{"compound": "MnCrNb2", "space_group": "No. 225", "method": "DFT-r2SCAN", "bulk modulus [GPa]": 202}
{"compound": "ZnFeF5", "space_group": "P-1", "method": "r2SCAN+U", "shortest Fe–F bond length [Å]": 1.91, "shortest Zn–F bond length [Å]": 1.91}
{"compound": "Ag9Ge2O8I", "space_group": "No. 12", "method": "DFT-r2SCAN", "shortest Ge–O bond length [Å]": 1.76, "shortest Ag–O bond length [Å]": 2.14, "shortest Ag–I bond length [Å]": 3.38}
{"compound": "Zn6Rh2Mn", "space_group": "No. 12", "method": "DFT-r2SCAN", "zz component of the Mn electric-field-gradient tensor in its principal axis system [×10²¹ V/m²]": 5.23, "(V_xx − V_yy)/V_zz at the Mn site": 0.03, "Mn quadrupolar coupling magnitude [MHz]": 41.7, "highest nuclear quadrupole resonance frequency of manganese [MHz]": 12.5, "zz component of the Rh electric-field-gradient tensor in its principal axis system [×10²¹ V/m²]": -2.80, "(V_xx − V_yy)/V_zz at the Rh site": 0.87}
{"compound": "ScMnTlTe3", "space_group": "No. 63", "method": "r2SCAN+rVV10", "formation energy per atom [eV per atom]": -0.90}
{"compound": "PaCs2SeI5", "space_group": "No. 107", "method": "r2SCAN+rVV10", "shortest Pa–Se bond length [Å]": 2.54, "shortest Pa–I bond length [Å]": 3.00, "shortest Cs–I bond length [Å]": 4.10}
{"compound": "FeMn3N4", "space_group": "No. 121", "method": "DFT-r2SCAN", "Drude plasma frequency [eV]": 1.68, "rms Fermi velocity ⟨v_F²⟩^(1/2) [×10⁵ m/s]": 2.52, "ρλ [×10⁻¹⁶ Ω m²]": 47.7, "minimum unscreened plasma frequency [eV]": 1.34, "plasma frequency along the direction where it is highest [eV]": 1.83, "ρ_0λ along the best axis [×10⁻¹⁶ Ω m²]": 42.6}
{"compound": "CrMoAs4", "space_group": "No. 8", "method": "DFT-r2SCAN", "magnetic moment per atom [Bohr magnetons per atom]": 0.00}
{"compound": "Ti2HfO", "space_group": "No. 65", "method": "DFT-r2SCAN", "total DOS at the Fermi energy calculated with SOC [per eV per atom]": 0.48, "spin-orbit-corrected cohesive energy E_coh [eV per atom]": 6.09}
{"compound": "PdCu2K2Cl6", "space_group": "No. 12", "method": "r2SCAN+rVV10", "conduction-band effective mass [m0]": 2.40}
{"compound": "Pd3Ca2Si5", "space_group": "No. 72", "method": "DFT-r2SCAN", "ρλ along the worst axis [×10⁻¹⁶ Ω m²]": 28.4}
{"compound": "BiMnRb", "space_group": "No. 129", "method": "r2SCAN+rVV10", "average Bader volume of Rb [Å³]": 31.3, "average Bader volume of Mn [Å³]": 18.4, "average Bader volume of Bi [Å³]": 48.9}
{"compound": "CuPd2Ta", "space_group": "No. 59", "method": "DFT-r2SCAN", "shortest Ta–Pd bond length [Å]": 2.65, "shortest Pd–Cu bond length [Å]": 2.71}
{"compound": "Ce5PrN6", "space_group": "C2/m", "method": "DFT-r2SCAN", "formation energy per atom [eV per atom]": -1.67}
{"compound": "CrInK2Br6", "space_group": "No. 14", "method": "r2SCAN+U+rVV10", "zz component of the K electric-field-gradient tensor in its principal axis system [×10²¹ V/m²]": -0.79, "(V_xx − V_yy)/V_zz at the K site": 0.31, "K quadrupolar coupling magnitude [MHz]": 1.15, "highest nuclear quadrupole resonance frequency of potassium [MHz]": 0.585, "zz component of the In electric-field-gradient tensor in its principal axis system [×10²¹ V/m²]": 1.34, "(V_xx − V_yy)/V_zz at the In site": 0.30}
{"compound": "PaCu2K2S4", "space_group": "No. 12", "method": "DFT-r2SCAN", "per-atom electron population of the occupied K(3p) states": 6.0, "barycentre of the filled part of the K 3p band referenced to the valence band edge E_v [eV]": -15.60, "per-atom electron population of the occupied Cu(3d) states": 9.7, "barycentre of the filled part of the Cu 3d band referenced to the valence band edge E_v [eV]": -3.37, "per-atom electron population of the occupied Pa(6d) states": 2.7, "per-atom electron population of the occupied Pa(5f) states": 1.7}